Computed values

At the vdW-DF2 level, Ca₄N₂Se [Cmcm, #63] (remark: doubtful: it includes the strain energy of another functional's geometry) shows a formation enthalpy of -1.32 eV atom⁻¹.